Calculated properties

With a mean-field microkinetic model on optB88-vdW//rev-vdW-DF2 (worse than guessing on published processes), we obtain for plasma-free ALD of Rh metal on Rh(100) by successive pulses of [RhCl(PF3)2]2, O3 and H2 (doses: 10 Pa for 2 s then 100 Pa for 10 s then 100 Pa for 10 s, with 5 s purges) (remark: this model missed its lab check; saturation is unsure, as dense layers rebuild the surface; self-limited growth) a net Rh growth per cycle (100 °C) of 7.0 atoms/nm², a net Rh growth per cycle (200 °C) of 6.6 atoms/nm², a net Rh growth per cycle (300 °C) of 6.9 atoms/nm² and a net Rh growth per cycle (400 °C) of 8.3 atoms/nm².